First-principles data

1. monoclinic Al6N2P3As in Cm: r2SCAN0 calculated VBM–CBM gap 2.09 eV
2. cubic MgYPt2 (110) in Fm-3m, d_slab = 4.7 Å: r2SCAN+SOC work function Φ 3.19 eV
3. Mg3Zn4S7 in Cm, neutral S vacancy (site 7 of 7), 42-atom cell, from the pure elements: r2SCAN+rVV10 formation energy 4.37 eV
4. tetragonal YMn2B2 in I4/mmm: DFT-PBEsol volume 11.5 Å³/atom